{"formula": "tetragonal CdZn4Te5", "sg": "I-4, #82", "case": "(100)-oriented surface, thickness t = 19.4 Å", "xc": "GGA-PBEsol", "ionisation energy [eV]": 5.25}